Simulation summary

Task: estimate the TASK result for intermetallic SrMg2Zn2In2 (R-3m).
Answer: density of states N(E) averaged over approximately E_F ± 0.4 eV 0.231 states/eV per atom